First-principles data

crystal & symmetry & theory & result \\
\hline
In$_{3}$AuMg$_{4}$ & P4/mmm & r2SCAN & nearest-neighbour Mg–Au distance 2.81 angstrom; nearest-neighbour Mg–In distance 3.14 angstrom \\
Co$_{2}$Hf$_{6}$N & P2$_{1}$/c & r2SCAN & nearest-neighbour Hf–N distance 2.21 angstrom; nearest-neighbour Hf–Co distance 2.50 angstrom \\
C24H22Mn3N28 & C2 & r2SCAN+rVV10 & nearest-neighbour N–H distance 1.01 angstrom; nearest-neighbour C–H distance 1.08 angstrom; shortest N–N distance 1.15 angstrom; nearest-neighbour C–N distance 1.29 angstrom; nearest-neighbour Mn–N distance 2.11 angstrom \\
Ti3GaN & Pm-3m & r2SCAN & nearest-neighbour Ti–N distance 2.05 angstrom; nearest-neighbour Ti–Ga distance 2.89 angstrom \\